DFT results

1. Sn₂InCuP₄ [I4̄], -1.2% uniaxial strain parallel to [001]: GGA-PBEsol strain energy 0.706 meV per atom, axial stress under uniaxial loading (tensile positive) -0.774 GPa